DFT results

## monoclinic HfO2 (space group P2_1/c), titanium at an interstitial site, charge +3, spin 1/2, about C1 symmetry, nucleus: Hf with 7 O at 2.00 to 2.29 Å, 3.17 Å from the atom with the most spin
r2SCAN on HSE06 geometries results
remark: hardly checked against measurements for such a metal; the isotropic part lacks core polarization
¹⁷⁷Hf Fermi contact hyperfine interaction: 10.3 MHz
axial hyperfine constant b of hafnium-177 with A∥ = a + 2b: 0.42 MHz